Calculated properties

Compound	Space group	Theory	ε_2^inter(0.5 eV)	ε_2^inter(0.75 eV)	ε_2^inter(1 eV)	ε_2^inter(1.25 eV)	ε_2^inter(1.5 eV)	ε_2^inter(2 eV)
hexagonal ScFeP	P-62m	r2SCAN meta-GGA	27	32	24	18	17	18